Simulation summary

crystal	symmetry	theory	calculated band gap [eV]
Sc<sub>3</sub>CuN<sub>2</sub>S<sub>2</sub>	P-4m2	PBEsol	1.10